Simulation summary

Crystal, Space group, System, Functional, Remark, Result
KAgHfTe2Se, P21/m, "interstitial H, in the growth that favours it most", r2SCAN+rVV10 with HSE06 band edges, -, defect formation energy of the +1 charge state for E_F at the valence band edge 1.43 eV; defect formation energy of the -1 charge state for E_F at the valence band edge 1.94 eV
monoclinic As2 Ir1 Rh1 Ti2, Pm, hole self-trapping, r2SCAN, no self-trapped carrier was found, E_ST 0.00 eV